Simulation summary

Crystal & Symmetry & Case & Theory & Remark & Result \\
\hline
HF-treated TiO$_2$ anatase (001) (bare before treatment, 0.8 HF/nm² adsorbed) & - & 1.28 nm² supercell & rev-vdW-DF2//r²SCAN+rVV10 & a rebuilt layer, which a real surface needn't reach; the starting surface has a lower form & vacuum-level shift ΔE$_{vac}$ from the unmodified surface, with the slab-interior potential as reference 0.46 eV \\
zinc-blende ZnSe & F-43m & Cd on Zn's site & hybrid DFT (HSE06) & - & sole stable charge state 0.00 e \\
adsorbed GeH$_4$ on clean In$_{0.5}$Ga$_{0.5}$As(110) & - & non-dissociative adsorption, θ = 0.69 nm⁻² & r²SCAN+rVV10 & the alloy is an ordered stand-in & E$_{def}$(surface) 0.01 eV; distortion energy of the adsorbate, E$_{dist}$,ads 0.02 eV; E$_{int}$ between the deformed adsorbate and surface -0.38 eV; E$_{ads}$,nl (nonlocal dispersion part of the adsorption energy) -0.16 eV; adsorption ΔZPE 0.02 eV; highest-frequency harmonic mode of the adsorbate 2188 1/cm \\
ordered Hf$_{0.5}$Zr$_{0.5}$O$_2$ & Pc & defect pair of fluorine on the oxygen site and titanium on the hafnium site, polar orthorhombic phase, Hf and Zr in alternate (001) planes, charge +2, spin 1/2, on the O site with 1 Hf and 2 Zr at a mean 2.11 Å, about C1 symmetry, nucleus: O with 2 Hf at 2.06 to 2.11 Å and 1 Zr at 2.19 Å, 2.78 Å from the atom with the most spin & DD-PBE0 on HSE06 geometries & - & a$_{iso}$(¹⁷O) -4.26 MHz; ¹⁷O anisotropic HFCC A$_{aniso}$ (A∥ = A$_{iso}$ + 2A_aniso) -4.81 MHz; ¹⁷O NQCC 0.99 MHz; atomic spin population (Voronoi partitioning) 0.027 electrons \\